3C-SiC
functional: GFN1-xTB (tight binding)
remark: doubtful: the result may have an error that comes from the set-up or the analysis
electron effective mass: 0.43 m_0
measured: electron mass 0.345 m_e (cubic, average mass at X valley)

AlInGa6As8 (I-42m)
functional: LDA
electron effective mass: 0.03 m_0

beta-quartz SiO2
functional: AM05
electron effective mass: 0.53 m_0
measured: SiO2 (amorphous): electron mass 0.5 m_e (film, tunnelling effective mass, thermally grown thin oxide, Fowler-Nordheim tunnelling)

MgCdZn2S4 (P3m1, trigonal), +0.75% (0001) biaxial strain
functional: mBJ
electron effective mass: 0.29 m_0

Ga3SeS2 (C2/m), -0.8% biaxial strain in the (010) plane
functional: PBE+D3(BJ)
electron effective mass: 0.16 m_0

LiInW2O8 (P2, monoclinic)
functional: PBEsol
remark: doubtful
electron effective mass: 2.65 m_0

Rb5AgTe3 (P-62m, hexagonal), external pressure of 2 GPa
functional: GLLB-SC
electron effective mass: 0.35 m_0

CaZrO3 (Cm)
functional: vdW-DF2
electron effective mass: 1.23 m_0